DFT results

PBE0-D3(BJ)//ωB97X-D3(BJ) gives the Br-loss channel forming TaCl4⁻ in DEA to gaseous TaCl4Br (remark: not checked against measurements; a ground state's spin is unsure) a thermochemical onset at 0 K of 1.18 eV.